Calculated properties

| Compound | Space group | Theory | Volume [Å³/atom] |
|---|---|---|---|
| NaScSiO<sub>4</sub> | R-3, no. 148 | r²SCAN | 13.9 |
| IrTeBr | P2<sub>1</sub>/m, no. 11 | r2SCAN+D4 | 25.5 |
| RbNi<sub>3</sub>AlO<sub>8</sub> | R3m, no. 160 | r2SCAN+rVV10 | 13.8 |
| LiBa<sub>2</sub>Fe<sub>2</sub>N<sub>3</sub> | C2/c, no. 15 | r²SCAN | 17.2 |